- (131) twin boundary in TiSi2 with the C54 structure, lattice parameters ordered a < b < c: LAK + Landauer transport (remark: the same calculation in r2SCAN missed its lab check on pure metals' clean boundaries) Sharvin-corrected specific resistance 1.90 fΩ m², R̄ 54.4 %, ballistic Landauer conductance per unit area 0.2866 ×10¹⁵ S/m²
- hcp Ru(0001) (bottom) / LaSi2(100) in the ThSi2 structure (top), bottom-to-top order, 30:3 surface-cell match, maximum strain 1.5%, 26° twist between close-packed rows of successive crystals: PBEsol + Landauer transport (remark: the same calculation in r2SCAN missed its lab check on sharp joins of pure metals; an idealized interface) Sharvin-corrected specific resistance 2.70 fΩ m², average electron reflection coefficient, incident from the bottom Ru 85.0 %, mean electron reflection probability, upper LaSi2 side 53.1 %, ballistic Landauer conductance per unit area 0.2557 ×10¹⁵ S/m²
- Σ33 (118)[1-10] symmetric tilt grain boundary in bcc Ta: PBEsol+SOC + Landauer transport (remark: the same calculation in r2SCAN missed its lab check) Sharvin-corrected specific resistance 0.614 fΩ m², R̄ 52.6 %, ballistic Landauer conductance per unit area 0.8566 ×10¹⁵ S/m²
- (112)[1-10] symmetric tilt grain boundary in θ-CuAl2: LAK + Landauer transport (remark: the same calculation in r2SCAN missed its lab check on pure metals' clean boundaries; may include another fault beside the boundary; a lower structure may exist) Sharvin-corrected specific resistance 0.614 fΩ m², R̄ 37.4 %, ballistic Landauer conductance per unit area 0.6095 ×10¹⁵ S/m²
- Al-terminated θ-CuAl2(110) / 4 atomic planes of W2N (fcc metal with ordered N in half of its octahedral holes)(001) / Al-terminated θ-CuAl2(110) junction, layers named in order from the bottom, domain matching 5:6:5 in surface cells, strain within 3.7%, close-packed rows offset in azimuth by 16° then 16° relative to the preceding layer: LAK + Landauer transport (remark: the same calculation in r2SCAN missed its lab check on sharp joins of pure metals; an idealized interface; may not be converged; a lower structure may exist) Sharvin-corrected specific resistance 3.84 fΩ m², R̄ 77.0 %, ballistic Landauer conductance per unit area 0.2009 ×10¹⁵ S/m²
- the asymmetric 25° grain boundary (-2 2 0 5)/(-1 1 0 1) in hcp Ru: LAK + Landauer transport (remark: the same calculation in r2SCAN missed its lab check) Sharvin-corrected specific resistance 0.639 fΩ m², mean reflection coefficient for electrons arriving from the (-2 2 0 5) grain 53.6 %, mean reflection coefficient for electrons arriving from the (-1 1 0 1) grain 50.3 %, ballistic Landauer conductance per unit area 0.8126 ×10¹⁵ S/m²
- fcc-Ir(111)/melt-quenched-TiN/fcc-Ir(111) stack with a barrier of about 15 Å, E_min of 3 small samples, layers bottom to top, close-packed rows parallel, leads mutually aligned: r²SCAN + Landauer transport (remark: this method missed its lab check on sharp joins of pure metals; a learned potential made the glass) Sharvin-corrected specific resistance 7.74 fΩ m², R̄ 93.6 %, ballistic Landauer conductance per unit area 0.1210 ×10¹⁵ S/m²
- Ti-terminated rock-salt TiN(111) / C11b MoSi2(110) junction, bottom-to-top order, 7:3 surface-cell match, maximum strain 0.6%, 19° twist between close-packed rows of successive crystals: PBEsol + Landauer transport (remark: the same calculation in r2SCAN missed its lab check on sharp joins of pure metals; an idealized interface; sensitive to the cell, as the crystal has few channels) Sharvin-corrected specific resistance 8.90 fΩ m², mean electron reflection coefficient for incidence from the bottom TiN layer 94.3 %, mean electron reflection probability, upper MoSi2 side 38.9 %, ballistic Landauer conductance per unit area 0.07484 ×10¹⁵ S/m²